Computed values

TiTa3S6 in P6322 by r2SCAN -> ω_p 0.67 eV, v_F,rms 2.04 ×10⁵ m/s, ρ_0 × λ 325 ×10⁻¹⁶ Ω m², lowest free-carrier plasma energy 0.64 eV, maximum plasma frequency 0.72 eV, electrical resistivity times electron mean free path (ρ·λ) for transport along the best axis 285 ×10⁻¹⁶ Ω m²
ZnAg₂MgSr₂ in Ibam by r2SCAN -> ω_p 4.27 eV, v_F,rms 5.84 ×10⁵ m/s, ρ_0 × λ 17.4 ×10⁻¹⁶ Ω m², lowest free-carrier plasma energy 2.80 eV, maximum plasma frequency 5.04 eV, electrical resistivity times electron mean free path (ρ·λ) for transport along the best axis 13.1 ×10⁻¹⁶ Ω m²
SrRh2Zn2 in I4/mmm by r2SCAN -> ω_p 3.94 eV, v_F,rms 5.16 ×10⁵ m/s, ρ_0 × λ 17.4 ×10⁻¹⁶ Ω m², lowest free-carrier plasma energy 3.32 eV, maximum plasma frequency 4.95 eV, electrical resistivity times electron mean free path (ρ·λ) for transport along the best axis 10.5 ×10⁻¹⁶ Ω m²
Sc4W2Si3C3 in C2/c by r2SCAN -> ω_p 2.14 eV, v_F,rms 2.88 ×10⁵ m/s, ρ_0 × λ 35.2 ×10⁻¹⁶ Ω m², lowest free-carrier plasma energy 1.83 eV, maximum plasma frequency 2.48 eV, electrical resistivity times electron mean free path (ρ·λ) for transport along the best axis 29.3 ×10⁻¹⁶ Ω m²
ZnAg₁₁Sr in C2/m by r2SCAN -> ω_p 5.89 eV, v_F,rms 9.19 ×10⁵ m/s, ρ_0 × λ 13.8 ×10⁻¹⁶ Ω m², lowest free-carrier plasma energy 5.19 eV, maximum plasma frequency 6.32 eV, electrical resistivity times electron mean free path (ρ·λ) for transport along the best axis 12.4 ×10⁻¹⁶ Ω m²
Co₂Mg₄Sc₅ in Pbam by r2SCAN -> ω_p 1.81 eV, v_F,rms 1.83 ×10⁵ m/s, ρ_0 × λ 31.3 ×10⁻¹⁶ Ω m², lowest free-carrier plasma energy 0.95 eV, maximum plasma frequency 2.38 eV, electrical resistivity times electron mean free path (ρ·λ) for transport along the best axis 19.9 ×10⁻¹⁶ Ω m²
Al₂AgPtLa in P4/nmm by r2SCAN -> ω_p 4.42 eV, v_F,rms 5.09 ×10⁵ m/s, ρ_0 × λ 13.6 ×10⁻¹⁶ Ω m², lowest free-carrier plasma energy 2.86 eV, maximum plasma frequency 5.02 eV, electrical resistivity times electron mean free path (ρ·λ) for transport along the best axis 10.4 ×10⁻¹⁶ Ω m²
IrRhLaGe₂ in P4/nmm by r2SCAN -> ω_p 3.86 eV, v_F,rms 4.29 ×10⁵ m/s, ρ_0 × λ 15.2 ×10⁻¹⁶ Ω m², lowest free-carrier plasma energy 2.20 eV, maximum plasma frequency 4.47 eV, electrical resistivity times electron mean free path (ρ·λ) for transport along the best axis 11.9 ×10⁻¹⁶ Ω m²